| Compound | Space group | Case | Theory | Remark | ²⁷Al isotropic hyperfine coupling constant [MHz] | ²⁷Al anisotropic hyperfine constant b (A∥ = a + 2b) [MHz] |
|---|---|---|---|---|---|---|
| wurtzite AlN | P63mc | O on N's site next to Si on Al's site, charge -1, spin 1/2, about Cs symmetry, nucleus: Al with 4 N at 1.87 to 1.91 Å, 5.13 Å from the atom with the most spin, mean of 2 alike | DD-PBE0 on HSE06 geometries | the isotropic part lacks core polarization | 19.6 | 0.88 |
| alpha-aluminium oxide | R-3c | interstitial Rh atom (Rh(i)), charge +1, spin 1, about S6 symmetry, nucleus: Al with 6 O at 1.85 to 1.97 Å, 6.61 Å from the atom with the most spin, mean of 6 alike | DD-PBE0 on HSE06 geometries | the isotropic part lacks core polarization | 0.38 | 0.10 |